Simulation summary

When CrAuO₂ (R3̄m, rhombohedral) (in the AgCrO₂ lattice) is calculated with PBE, the net magnetization is 0.8 μB per atom.

When MnSbO₃F (P2₁/c, monoclinic) is calculated with PBE+U, the maximum site-projected spin moment is 4.600 μB.

When Cd₃S₂Se (I4̄m2, tetragonal) is calculated with SCAN, the ΔH_f is -0.7 eV atom⁻¹.

When SnTiBa₂O₆ (P4/mmm, tetragonal) ((110) in-plane biaxial strain of +2%) is calculated with PBE0, the theoretical energy gap is 4.5 eV.

When CuIr (C2/m, monoclinic) is calculated with r2SCAN+D3(BJ), the theoretical energy gap is 0.0 eV.

When Hf₂CaBaO₆ (Pmm2, orthorhombic) is calculated with SevenNet-l3i5 (machine-learned potential) (remark: without LO-TO splitting), the highest phonon wavenumber at q = 0 (without LO–TO splitting) is 786 cm-1.

When Sn₄InCuAu₂ (P2/m, monoclinic) is calculated with r2SCAN, the cell length a is 5.506 angstrom, the unit-cell edge length b is 4.339 angstrom, the c-axis length is 7.949 angstrom, the ρ_calc is 9.220 g/cm3, the mean distance to the closest neighbouring atom is 2.751 angstrom and the β (conventional cell) is 96.76 °.

When MgZnSc4O8 (F-43m) (-2.4% uniaxial strain along [001]) is calculated with PBEsol, the harmonic mean of the directional hole effective masses is 1.235 m0, the energy difference ΔE with respect to the unstrained lattice is 3.297 meV/atom and the uniaxial stress σ (positive in tension) is -3.464 GPa.

When Mo₃W (P2/m, monoclinic) is calculated with SCAN, the density of states N(E) averaged over approximately E_F ± 0.2 eV is 0.508 states/eV per atom and the average Fermi velocity is 7.863 10⁵ m/s.

When Zr₃HfN₄ (Cmmm, orthorhombic) (+2.25% shear, axes [100] and [001]) is calculated with PBEsol, the density of states N(E) averaged over approximately E_F ± 0.2 eV is 0.331 states/eV per atom, the energy difference ΔE with respect to the unstrained lattice is 4.503 meV/atom and the shear component of the stress tensor is 5.502 GPa.

When L12 NiAu₃ (Pm3̄m, cubic) is calculated with EAM (force field), the Voigt–Reuss–Hill shear modulus is 38.74 GPa, the VRH-averaged elastic modulus E is 107.8 GPa, the C11 is 193.6 GPa, the C12 is 149.8 GPa, the C44 is 56.78 GPa and the isotropic Poisson ratio (VRH) is 0.391.

We ran MACE-MPA-0 (machine-learned potential) on SnTiZn₂O₆ (C2/m, monoclinic) and found that its atomic volume is 13 Å³/atom.